CoRhLu in No. 74 (+3% biaxial strain in the (001) plane, other dimensions held) was studied in PBEsol, where its net magnetic moment equals 0.46 μB/atom. Ni6CoMn in No. 123 (-3% uniaxial strain along [110]) was studied in PBEsol, where its net magnetic moment equals 1.07 μB/atom. GeCo in No. 221 (spins alternating (111) planes) was studied in r2SCAN, where its net magnetic moment equals 0.00 μB/atom. Within PBEsol, Co3RuSi4 in No. 146 is found to have a net magnetic moment of 0.05 μB/atom. Within PBEsol, double perovskite OsMgBa2O6 (at 3 GPa) is found to have a net magnetic moment of 0.17 μB/atom. AgNiF4 in P21/c was studied in r2SCAN, where its net magnetic moment equals 0.17 μB/atom. Within PBE, VTa3Te8 in No. 156 is found to have a net magnetic moment of 0.07 μB/atom. RuSr2O2S2 in No. 139 (-0.75% biaxial strain in the (110) plane) was studied in PBEsol, where its net magnetic moment equals 0.25 μB/atom. Within PBE, Ni3FeB3 in No. 9 (+1.6% biaxial strain in the (001) plane, other dimensions held) is found to have a net magnetic moment of 0.19 μB/atom. FeGeSiO6 in No. 3 was studied in LDA, where its net magnetic moment equals 0.44 μB/atom. Within AM05, cubic Laves phase Mn2Zr is found to have a net magnetic moment of 0.49 μB/atom. MnRu2NiAl4 in Cmmm was studied in PBEsol, where its net magnetic moment equals 0.26 μB/atom. Within PBE, FeRuBi2O6 in No. 146 (+1% biaxial strain in the (0001) plane) is found to have a net magnetic moment of 0.60 μB/atom. Al2Au2Pr in No. 129 was studied in PBEsol, where its net magnetic moment equals 0.46 μB/atom. Within PBEsol, YEuN2 in No. 187 (at 5 GPa) is found to have a net magnetic moment of 1.50 μB/atom. Within LDA, VNbSe4 in No. 65 (remark: not the ground state) is found to have a net magnetic moment of 0.20 μB/atom. Fe21Pt2C6 in Fm-3m was studied in PBE, where its net magnetic moment equals 1.53 μB/atom. SrMn2As2 in P-3m1 was studied in PBEsol, where its net magnetic moment equals 0.00 μB/atom. Within LDA, FeNi3 in No. 166 is found to have a net magnetic moment of 1.01 μB/atom. In experiments on FeNi3 (Cu3Au type, Pm-3m), the saturation moment per atom is 1.2 μB (ordered, approximate). Within PBE+U, InCuF4 in No. 65 is found to have a net magnetic moment of 0.02 μB/atom. Within LDA+U, Ni2Rb3KO4 in No. 38 (+2.4% biaxial strain in the (001) plane) is found to have a net magnetic moment of 0.40 μB/atom. Within r2SCAN, Zn2AlPtEu in No. 44 is found to have a net magnetic moment of 1.40 μB/atom. PdFe3Li3O8 in No. 166 (-1.6% biaxial strain in the (0001) plane) was studied in AM05+U, where its net magnetic moment equals 1.00 μB/atom. VTiSr2O6 in No. 123 (+0.75% shear strain between [100] and [001]) was studied in PBEsol, where its net magnetic moment equals 0.06 μB/atom.